DFT results

Nb2SiC (P63/mmc) (+2% biaxial strain in the (0001) plane, other dimensions held) was studied in WC, where its density of states within about 0.2 eV of the Fermi level equals 0.361 states/eV per atom.
Within HSE06, orthorhombic Ag9Li (Pmmm, No. 47) (in the Ag9Cu lattice) (remark: doubtful: the k-mesh, or the interpolation on it, may be too coarse) is found to have a density of states within about 0.2 eV of the Fermi level of 0.229 states/eV per atom.
Within LDA, hexagonal Hf3Sn (P63/mmc, No. 194) is found to have a density of states within about 0.2 eV of the Fermi level of 0.767 states/eV per atom.
Within r2SCAN+rVV10, NiPd4In (Cmmm) is found to have a density of states within about 0.2 eV of the Fermi level of 0.661 states/eV per atom, a spin polarisation near the Fermi level of -46.10 % and a largest spin moment on one atom of 0.859 μB.
tetragonal HfNV2 (P4/nmm, No. 129) was studied in HSE06, where its density of states within about 0.2 eV of the Fermi level equals 0.656 states/eV per atom.
Within HSE06, monoclinic CoHfNbSi2 (C2/m, No. 12) is found to have a density of states within about 0.2 eV of the Fermi level of 0.367 states/eV per atom.
tetragonal InMnRh2 (P4/mmm, No. 123) was studied in HSE06, where its density of states within about 0.2 eV of the Fermi level equals 0.192 states/eV per atom, its spin polarisation near the Fermi level equals -15.65 % and its largest spin moment on one atom equals 4.312 μB.
hexagonal Bi2In (P6/mmm, No. 191) (uniaxial [1-100] strain of +0.8%) was studied in SCAN, where its density of states within about 0.2 eV of the Fermi level equals 0.493 states/eV per atom.